DFT results

Crystal & Symmetry & Method & Result \\
\hline
BiInAu4Cs4 & I-4 & HSEsol & V/N 39.2 Å³/atom \\
AlMg2NaS4 & I-4 & r2SCAN+rVV10 & formation energy from the elements -1.48 eV/atom \\